crystal, symmetry, case, functional, remark, result
SbSe2, R-3m, -, rVV10, -, N(E) within ~0.2 eV of EF 0.718 states/eV per atom
Rb2MnHgCl6, R-3, "(10-10) surface, 8.4 Å film", DFT-r2SCAN, not the ground state, net spin moment 0.5 μB/atom
BiRu3O6, R3, "Fe substituting for Ru (site 2 of 3), 1 in 9", DFT-r2SCAN, "doubtful: the cells may be in different spin or electronic states, so their differences needn't come from the stated change", a-axis lattice constant 5.430 Å; cell length c 13.65 Å; change in average atomic volume 1.023 %
cesium rubidium palladium selenide (CsRbPdSe2), Imm2, -, DFT-HSE06, doubtful: it includes the strain energy of another functional's geometry, formation energy -1.0 eV atom⁻¹
Ca2Pt2In, C2/c, "(010) surface, 11.3 Å film", DFT-r2SCAN, -, surface energy γ 1.0 J/m^2
V6WO12, R-3, "neutral O vacancy (4-fold site), 38-atom cell", DFT-HSE06, -, N(E) within ~0.4 eV of EF 0.051 states/eV per atom; spin polarization near the Fermi level 57.60 %; total spin magnetic moment of the cell 26 Bohr magnetons; highest spin magnetic moment among all atomic sites 1.828 Bohr magnetons
ordered PtSSe0.5Te0.5, Cm, "neutral Se_Te center (site 2 of 2), 36-site supercell, all Δμ = 0 relative to the elemental phases", rVV10, -, E_form -0.1 eV
Cs2SCl4Br2 (100) surface, I4/mmm, 11.1 Å thick, r²SCAN+D3(BJ)+SOC, -, surface energy γ 0.2 J/m^2
tantalum niobium tungsten silicide (TaNbWSi6), Fmm2, "(110) slab, 8.0 Å thick", mBEEF, doubtful: it includes the strain energy of another functional's geometry, surface energy γ 2.3 J/m^2
Hf4C3O, Cmmm, "N_C center (site 1 of 2), substituted fraction x = 1/12", DFT-r2SCAN, -, N(E) within ~0.4 eV of EF 0.218 states/eV per atom
titanium tungsten cobalt germanide (Ti2WCo3Ge3), Amm2, "(010) slab, 5.2 Å thick", DFT-HSE06, -, net spin moment 0.8 μB/atom
hafnium niobium titanium carbide (HfNbTi3C5), I4mm, "neutral Vac_Ti center (site 2 of 3), 50-site supercell, all Δμ = 0 relative to the elemental phases", DFT-HSE06, doubtful: it includes the strain energy of another functional's geometry, E_form 9.5 eV
ZrPd7As2, I4/mmm, "W substituting for Zr, 1 in 5", MACE-MPA-0 (machine-learned potential), -, substitution energy 3.5 eV
SrRuNiO6, P312, -, PBEsol+DMFT, -, largest screened d-shell local moment in the paramagnetic phase 1.388 Bohr magnetons; maximum equal-time d-shell moment 2.069 Bohr magnetons
Ni2Sn3 intermetallic, -, "(0001) surface slab, thickness ≈ 11 Å, Au substituted for the outermost Ni", DFT (LDA), -, electron work function 4.6 eV
NbFe4Rh intermetallic, F-43m, "Mn_Nb center, substituted fraction x = 1/4", DFT-HSE06, doubtful, substitution energy 0.2 eV
V2Zr4C3N3, P3m1, "Mo_V center (next to 6 N), substituted fraction x = 1/6", DFT-r2SCAN, -, "a-axis lattice constant 3.229 Å; cell length c 15.32 Å; ⟨dNN⟩ (dopant site, 6-fold coordination) 2.215 Å; change in average atomic volume 0.564 %"
CaV2O5, P21/m, -, DFT-HSE06, -, calculated HOMO-LUMO gap 3.136 eV; highest spin magnetic moment among all atomic sites 0.701 Bohr magnetons
sodium silver bismuth bromide (NaAg2BiBr6), R3, -, DFT (LDA), -, calculated largest eigenvalue gap in the neighborhood of the Fermi level 2.021 eV; calculated HOMO-LUMO gap 2.021 eV
titanium vanadium ruthenium silicide (TiVRuSi2), Pmc21, -, WC, doubtful: it includes the strain energy of another functional's geometry, ΔE_mix vs. P4/mbm Ti2RuSi2 and P4/mbm V2RuSi2 11.37 meV/atom
L21 InAu2Hf, -, "Pb_In center, substituted fraction x = 1/8", DFT-r2SCAN, -, "a-axis lattice constant 6.761 Å; ⟨dNN⟩ (dopant site, 8-fold coordination) 3.004 Å; change in average atomic volume 1.126 %"
Fe3Ni2Pd3 intermetallic, Cmmm, -, LAK, -, N(E) within ~0.4 eV of EF 0.572 states/eV per atom; spin polarization near the Fermi level -61.22 %; highest spin magnetic moment among all atomic sites 3.306 Bohr magnetons
RhPt3 intermetallic, I4/mmm, "(100) slab, 7.8 Å thick", MACE-MPA-0 (machine-learned potential), -, surface energy γ 2.0 J/m^2
La3In2Ga2 intermetallic, C2/m, "(010) slab, 10.4 Å thick", DFT-r2SCAN, -, electron work function 3.0 eV